CdSnAs2 (P-4m2), neutral As-on-Sn antisite (As(Sn)), 32-atom supercell by DFT (LDA) → calculated gap between filled and empty levels 0.000 eV
CaSnS2 (P4/mmm) by vdW-DF2 → shear modulus (Hill average) 30.45 GPa, Young's modulus (Hill average) 76.07 GPa, elastic constant C11 92.48 GPa, elastic constant C12 38.73 GPa, elastic constant C13 20.63 GPa, elastic constant C33 109.8 GPa
BaZn2InSn (100) (P4/nmm), 7.0 Å thick layer by DFT-r2SCAN → surface energy 0.8 J/m²
ScTaCo2Bi2 (100) (Pmn2_1), 8.6 Å thick layer by DFT-HSE06 → calculated band gap 0.7 eV
Ta3V2Mo3 (010) (Immm), 9.0 Å thick layer by DFT-r2SCAN → work function 4.8 eV
Zr2HfPdSi4 (Pm) by DFT-r2SCAN → density of states within about 0.4 eV of the Fermi level 0.471 states/eV per atom
Ge3AsP2 (C2/m), Sb-for-Ge substitution (Sb(Ge)) (next to 1 Ge and 3 P), sublattice concentration 1/18 by DFT (LDA) (remark: doubtful: it includes the strain energy of another functional's geometry) → substitution energy 1.0 eV
CaSc2MoO6 (R3) by DFT-HSE06 → calculated widest gap near the Fermi level 2.377 eV, calculated gap between filled and empty levels 1.601 eV, largest spin moment on one atom 1.648 μB
Y2Rh2Au (P4/mbm), (100) surface, 10.7 Å film by DFT-PBEsol → density of states within about 0.2 eV of the Fermi level 0.581 states/eV per atom
Sn4TeS7 (P3m1), sheet, 1 layer by r2SCAN+D3(BJ) (remark: doubtful) → electron affinity 5.4 eV
SrAg5In (I-4m2) by r2SCAN+D4 → density of states within about 0.2 eV of the Fermi level 0.353 states/eV per atom
SrMg4Ge3 (P4/mmm) by rVV10 → density of states within about 0.4 eV of the Fermi level 0.197 states/eV per atom
Ti2Ir (I4/mmm), (100) surface, 6.1 Å film by DFT-r2SCAN → density of states within about 0.2 eV of the Fermi level 1.015 states/eV per atom
In2AlF6 (C2/m), (010) surface, 10.8 Å film by SG4 (remark: doubtful) → work function 5.5 eV
In7P5Sb2 (Cm), Ga-for-In substitution (Ga(In)) (site 6 of 7), sublattice concentration 1/21 by DFT-r2SCAN → lattice constant a 7.429 Å, lattice constant b 4.280 Å, lattice constant c 24.79 Å, mean distance from the doped site to its 4 nearest neighbours 2.512 Å, change in volume per atom -1.064 %
MAX-phase Zr2InN, Na-for-Zr substitution (Na(Zr)), sublattice concentration 1/16 by DFT-PBEsol → density of states within about 0.4 eV of the Fermi level 0.361 states/eV per atom
Zr4Zn3Al (110) (P4/mmm), 4.3 Å thick layer by DFT-PBEsol → density of states within about 0.2 eV of the Fermi level 1.730 states/eV per atom
Ba3Ga2Ge2 (Immm), (010) surface, 10.0 Å film by DFT-r2SCAN → mean distance to the nearest neighbour 2.888 Å, distance between the film's outermost nuclei 8.463 Å, shortest distance between two atoms 2.523 Å
AgSn4Sb5 (I4/mmm) by DFT-r2SCAN → volume 28 Å³ per atom
MgHg4STe4 (100) (I-4m2), 4.5 Å thick layer by PBEsol+D3 → ionization potential 5.3 eV
tetragonal CsO2 (001), 14.3 Å thick layer by DFT-r2SCAN → density of states within about 0.2 eV of the Fermi level 2.387 states/eV per atom
Al3PAs2 (010) (Imm2), 11.9 Å thick layer by DFT (LDA) → electron affinity 4.5 eV
BaZn3Al4 (P4/mmm), Ga substituting for Al, 1 in 16 by DFT-HSE06 (remark: doubtful: it includes the strain energy of another functional's geometry) → substitution energy -0.1 eV
Ti2Hf2MoC5 (R-3m), neutral B interstitial, 40-atom cell, from the pure elements by DFT-HSE06 (remark: doubtful: it includes the strain energy of another functional's geometry) → defect formation energy 2.3 eV
V2AlN (11-20) (R-3m), 7.1 Å thick layer by PET-OMat-S (machine-learned potential) → surface energy 2.2 J/m²
CsLaTe2 (R3m), (11-20) surface, 7.0 Å film by DFT-HSE06 → calculated band gap 2.0 eV
Nb2WS4Se2 (Cm) by rVV10 → lowest optical phonon at the zone centre (negative if imaginary) 119.2 cm⁻¹
Pb5CdSe3Te3 (Pmm2) by DFT-HSE06 → calculated widest gap near the Fermi level 0.852 eV, calculated gap between filled and empty levels 0.852 eV
Zn2SiGeAs4 (Ama2) by SevenNet-l3i5 (machine-learned potential) → bulk modulus 58 GPa
CuCr2Se4 (Fd-3m) by DFT-PBEsol → energy of formation -0.5 eV per atom
orthorhombic RuB2, W-for-Ru substitution (W(Ru)), sublattice concentration 1/8 by PET-OMat-S (machine-learned potential) → substitution energy 0.1 eV
Pd8Zn2P (P4/mmm) by DFT-r2SCAN → density of states within about 0.4 eV of the Fermi level 0.631 states/eV per atom